Computed values

When orthorhombic SrIrO3 [Cmcm] is calculated with HSE06, the magnetic moment per atom is 0.20 Bohr magnetons per atom.